{"compound": "CuAcF6", "space_group": "R-3m, no. 166", "system": "(11-20) surface, 7.1 Å slab", "method": "vdW-DF2", "E_vac − E_VBM [eV]": 9.13}
{"compound": "In2SiS3", "space_group": "P-1, no. 2", "system": "free-standing 2D crystal, thickness of 3 layers", "method": "HISS", "E_vac − E_VBM [eV]": 5.32}
{"compound": "TaMg2N3", "space_group": "Cmc21, no. 36", "system": "(100) surface, 5.1 Å slab", "method": "optB86b-vdW", "E_vac − E_VBM [eV]": 4.73}
{"compound": "zinc telluride", "space_group": "R-3m, no. 166", "system": "free-standing 2D crystal, thickness of 3 layers", "method": "HSE06+D3", "E_vac − E_VBM [eV]": 5.58, "experimental value": "ZnTe (phase not stated): ionisation energy = 5.76 eV (photothreshold)"}
{"compound": "Rb2TeO2F4", "space_group": "I4/m, no. 87", "system": "(101) surface, 20.4 Å slab", "method": "HISS+SOC", "E_vac − E_VBM [eV]": 8.36}
{"compound": "RuCs4O4", "space_group": "I4/m, no. 87", "system": "(100) surface, 17.0 Å slab", "method": "HISS", "remark": "not the ground state", "E_vac − E_VBM [eV]": 3.03}
{"compound": "SnInS2Br", "space_group": "P21/m", "system": "sheet, 2 layers", "method": "LDA", "E_vac − E_VBM [eV]": 6.35}
{"compound": "Na6AsBi", "space_group": "P-6m2, no. 187", "system": "(11-20) surface, 10.5 Å slab", "method": "r2SCAN", "E_vac − E_VBM [eV]": 3.39}
{"compound": "CdNa2SiSe4", "space_group": "I-4, no. 82", "system": "(100) surface, 16.7 Å slab", "method": "rev-vdW-DF2", "E_vac − E_VBM [eV]": 5.76}
{"compound": "LiAlO2", "space_group": "I41/amd", "system": "(110) surface, 5.5 Å film", "method": "HSE06", "E_vac − E_VBM [eV]": 7.04}
{"compound": "TiP2S6", "space_group": "R3", "system": "sheet, 2 layers", "method": "r2SCAN+D3(BJ)", "E_vac − E_VBM [eV]": 6.63}
{"compound": "KRbSb2S4", "space_group": "C2, no. 5", "system": "(100) surface, 15.2 Å slab", "method": "PBEsol", "E_vac − E_VBM [eV]": 4.37}
{"compound": "BiAgBa", "space_group": "P4/nmm, no. 129", "system": "(100) surface, 5.0 Å slab", "method": "r2SCAN", "E_vac − E_VBM [eV]": 2.75}
{"compound": "LiMgN", "space_group": "F-43m", "system": "(110) surface, 7.0 Å film", "method": "sX-LDA", "E_vac − E_VBM [eV]": 4.69}
{"compound": "FeLiO3", "space_group": "Pnna, no. 52", "system": "(100) surface, 9.5 Å slab", "method": "r2SCAN", "remark": "not the ground state", "E_vac − E_VBM [eV]": 7.06}
{"compound": "cesium tribromide", "space_group": "Pnma, no. 62", "system": "(010) surface, 13.1 Å slab", "method": "HSE06", "E_vac − E_VBM [eV]": 6.89}
{"compound": "CoAsO4", "space_group": "C2/m, no. 12", "system": "free-standing 2D crystal, thickness of 4 layers", "method": "r2SCAN+D3(BJ)", "E_vac − E_VBM [eV]": 7.72}
{"compound": "HfS2", "space_group": "R-3m", "system": "sheet, 4 layers", "method": "r2SCAN+rVV10", "E_vac − E_VBM [eV]": 6.68}
{"compound": "IrIn2O6", "space_group": "P42/mnm", "system": "(001) surface, 9.8 Å film", "method": "r2SCAN", "E_vac − E_VBM [eV]": 4.70}
{"compound": "KNa2VO4", "space_group": "I-42m", "system": "(100) surface, 5.7 Å film", "method": "PBEsol", "E_vac − E_VBM [eV]": 5.84}
{"compound": "RhLa2MgO6", "space_group": "P21/c, no. 14", "system": "(010) surface, 5.6 Å slab", "method": "HSE06", "remark": "doubtful: this k-mesh is coarse for a metal", "E_vac − E_VBM [eV]": 6.04}
{"compound": "CuYbSb", "space_group": "P63mc, no. 186", "system": "(11-20) surface, 8.9 Å slab", "method": "PBEsol", "remark": "4f levels left out", "E_vac − E_VBM [eV]": 3.54}
{"compound": "InAl2P3", "space_group": "Cc", "system": "(010) surface, 11.9 Å film", "method": "HISS", "E_vac − E_VBM [eV]": 6.29}
{"compound": "AlInO3", "space_group": "R3c, no. 161", "system": "(11-20) surface, 5.1 Å slab", "method": "PBEsol", "E_vac − E_VBM [eV]": 6.46}
{"compound": "KGeF3", "space_group": "P21/m, no. 11", "system": "(100) surface, 13.5 Å slab", "method": "PBEsol", "E_vac − E_VBM [eV]": 5.22}
{"compound": "CuBO2", "space_group": "I-42d, no. 122", "system": "(110) surface, 15.2 Å slab", "method": "r2SCAN", "E_vac − E_VBM [eV]": 4.67}
{"compound": "GaCuBeSe3", "space_group": "Cm, no. 8", "system": "(010) surface, 3.8 Å slab", "method": "r2SCAN", "E_vac − E_VBM [eV]": 5.43}
{"compound": "NaPSe3", "space_group": "C2/m, no. 12", "system": "(010) surface, 7.7 Å slab", "method": "PBEsol+D3(BJ)", "E_vac − E_VBM [eV]": 4.44}
{"compound": "TlRuF6", "space_group": "R-3m, no. 166", "system": "(11-20) surface, 15.5 Å slab", "method": "HISS", "E_vac − E_VBM [eV]": 10.11}
{"compound": "LaCuS2", "space_group": "P3m1", "system": "(11-20) surface, 8.1 Å film", "method": "PBEsol", "E_vac − E_VBM [eV]": 4.02}
{"compound": "yttrium lithium fluoride", "space_group": "I41/a, no. 88", "system": "(101) surface, 9.3 Å slab", "method": "HSE06", "remark": "doubtful: the cell's symmetry or starting geometry may have kept it from a lower structure", "E_vac − E_VBM [eV]": 9.50}
{"compound": "MnSbSe2Br", "space_group": "Pnma, no. 62", "system": "(001) surface, 12.7 Å slab", "method": "HSE06", "remark": "not the ground state", "E_vac − E_VBM [eV]": 5.46}